crystal & method & remark & D(0 K) [eV] \\
\hline
gas-phase dissociation HfCl4(OMe2)⁺ → HfCl3(OMe2)⁺ + Cl & ωB97M-V//ωB97X-D3(BJ) & not checked against measurements & 0.88 \\
the gas-phase dissociation Si(NMe2)4⁺ → Si(NMe2)3 + NMe2⁺ & ωB97M-V//ωB97X-D3(BJ) & not checked against measurements; a ground state's spin is unsure; the ion is taken intact, though it has a lower isomer & 5.85 \\